Computed values

We ran HISS on Al3Ga4P3Sb4 (space group R3m) (applied [0001]–[1-100] shear of +6.75%) and found that its calculated band gap E_g is 0.47 eV.
When Au2InGaO4 (space group P-6m2) is calculated with DFT (PBEsol), the wavenumber of the lowest-lying optical phonon at the Brillouin zone centre (negative if imaginary) is 20.78 cm⁻¹.